{"formula": "ion-pair production in the gas phase (e + TiF(OH)3 → Ti(OH)3⁺ + F⁻ + e)", "xc": "CCSD(T)//ωB97X-D3(BJ)", "remark": "not checked against measurements", "0 K thermochemical threshold energy [eV]": 9.87}
{"formula": "the gas-phase dissociative electron attachment e⁻ + ClO3F → ClO2F + O⁻", "xc": "ωB97M-V//ωB97X-D3(BJ)", "remark": "not checked against measurements", "0 K thermochemical threshold energy [eV]": 0.66}
{"formula": "ion-pair production in the gas phase (e + PHF2 → PF2⁺ + H⁻ + e)", "xc": "B2GP-PLYP-D3(BJ)//ωB97X-D3(BJ)", "remark": "not checked against measurements", "0 K thermochemical threshold energy [eV]": 11.42}
{"formula": "gas-phase dissociative electron attachment e⁻ + As(tBu)Cl2 → AsCl2 + tBu⁻", "xc": "r²SCAN-D4//ωB97X-D3(BJ)", "remark": "not checked against measurements", "0 K thermochemical threshold energy [eV]": 2.41}
{"formula": "O⁻ formation from gas-phase TeO by electron attachment with loss of atomic Te", "xc": "B2GP-PLYP-D3(BJ)//ωB97X-D3(BJ)", "remark": "not checked against measurements", "0 K thermochemical threshold energy [eV]": 2.34}
{"formula": "gas-phase DI channel e⁻ + TeF5 → 2e⁻ + TeF4⁺ + F", "xc": "B2GP-PLYP-D3(BJ)//ωB97X-D3(BJ)", "remark": "not checked against measurements", "0 K thermochemical threshold energy [eV]": 13.88}
{"formula": "gas-phase dissociative electron attachment e⁻ + ZnEt(CF3) → ZnEt⁻ + CF3", "xc": "r²SCAN-D4//ωB97X-D3(BJ)", "remark": "not checked against measurements", "0 K thermochemical threshold energy [eV]": 2.24}
{"formula": "dissociative attachment process e + V(O)H2 → H⁻ + V(O)H in the gas phase", "xc": "r²SCAN-D4//ωB97X-D3(BJ)", "remark": "not checked against measurements", "0 K thermochemical threshold energy [eV]": 1.90}
{"formula": "gas-phase dipolar dissociation e⁻ + Sb(CF3)3 → Sb(CF3)2⁻ + CF3⁺ + e⁻", "xc": "B2GP-PLYP-D3(BJ)//ωB97X-D3(BJ)", "remark": "not checked against measurements", "0 K thermochemical threshold energy [eV]": 8.89}
{"formula": "gas-phase ion-pair formation e⁻ + Si(OMe)3(OiPr) → Si(OMe)2(OiPr)⁺ + OCH3⁻ + e⁻", "xc": "ωB97M-V//ωB97X-D3(BJ)", "remark": "not checked against measurements", "0 K thermochemical threshold energy [eV]": 9.68}
{"formula": "gas-phase dissociative electron attachment e⁻ + SiMe2(OSiMe3)2 → CH3Si(O)(CH3)OSi(CH3)3⁻ + SiMe3", "case": "parent molecule: octamethyltrisiloxane", "xc": "PBE0-D3(BJ)//ωB97X-D3(BJ)", "remark": "not checked against measurements", "0 K thermochemical threshold energy [eV]": 2.56}
{"formula": "gas-phase dissociative electron attachment e⁻ + GeMeI → GeI + CH3⁻", "xc": "PBE0-D3(BJ)//ωB97X-D3(BJ)", "remark": "not checked against measurements", "0 K thermochemical threshold energy [eV]": 2.64}
{"formula": "S-loss channel forming S2⁻ in DEA to gaseous S3", "case": "parent molecule: trisulfur", "xc": "B2GP-PLYP-D3(BJ)//ωB97X-D3(BJ)", "remark": "not checked against measurements", "0 K thermochemical threshold energy [eV]": 0.92}
{"formula": "gas-phase DI channel e⁻ + ZrCl2 → 2e⁻ + ZrCl⁺ + Cl", "xc": "PBE0-D3(BJ)//ωB97X-D3(BJ)", "remark": "not checked against measurements", "0 K thermochemical threshold energy [eV]": 11.89}
{"formula": "gas-phase ion-pair formation e⁻ + ReO(OMe) → ReO⁻ + OCH3⁺ (rearranged) + e⁻", "xc": "B2GP-PLYP-D3(BJ)//ωB97X-D3(BJ)", "remark": "not checked against measurements", "0 K thermochemical threshold energy [eV]": 10.47}
{"formula": "appearance of Mg⁺ from gas-phase MgS under electron impact (co-products: S + 2 e⁻)", "xc": "B2GP-PLYP-D3(BJ)//ωB97X-D3(BJ)", "remark": "not checked against measurements", "0 K thermochemical threshold energy [eV]": 9.62}
{"formula": "gas-phase dissociative ionization e⁻ + ZrCl(OEt) → Zr(OEt)⁺ + Cl + 2 e⁻", "xc": "ωB97M-V//ωB97X-D3(BJ)", "remark": "not checked against measurements; a ground state's spin is unsure", "0 K thermochemical threshold energy [eV]": 11.03}
{"formula": "gas-phase DI channel e⁻ + TaCl3Br → 2e⁻ + TaCl3⁺ + Br", "xc": "PBE0-D3(BJ)//ωB97X-D3(BJ)", "remark": "not checked against measurements", "0 K thermochemical threshold energy [eV]": 11.28}
{"formula": "the gas-phase dissociative ionization e⁻ + Si(OH)(OEt)2 → Si(OH)(OEt)⁺ + OEt + 2 e⁻", "xc": "PBE0-D3(BJ)//ωB97X-D3(BJ)", "remark": "not checked against measurements; a structure keeps a stray imaginary mode", "0 K thermochemical threshold energy [eV]": 11.26}
{"formula": "gas-phase dissociative electron attachment e⁻ + SiH(NMe2) → SiH⁻ + NMe2", "xc": "ωB97M-V//ωB97X-D3(BJ)", "remark": "not checked against measurements", "0 K thermochemical threshold energy [eV]": 2.97}
{"formula": "gas-phase dissociative electron attachment e⁻ + CH2=C=O → CH2C + O⁻", "case": "parent molecule: ketene", "xc": "PBE0-D3(BJ)//ωB97X-D3(BJ)", "remark": "not checked against measurements", "0 K thermochemical threshold energy [eV]": 6.13}
{"formula": "gas-phase DI channel e⁻ + HfF2Cl2 → 2e⁻ + HfFCl2⁺ + F", "xc": "ωB97M-V//ωB97X-D3(BJ)", "remark": "not checked against measurements", "0 K thermochemical threshold energy [eV]": 14.74}
{"formula": "the gas-phase dissociative electron attachment e⁻ + MoCl4(OEt) → MoCl4⁻ + OEt", "xc": "ωB97M-V//ωB97X-D3(BJ)", "remark": "not checked against measurements; a structure keeps a stray imaginary mode", "0 K thermochemical threshold energy [eV]": -0.76}
{"formula": "gas-phase ion-pair formation e⁻ + GeMe2Et → GeMe2⁻ + C2H5⁺ + e⁻", "xc": "PBE0-D3(BJ)//ωB97X-D3(BJ)", "remark": "not checked against measurements", "0 K thermochemical threshold energy [eV]": 9.52}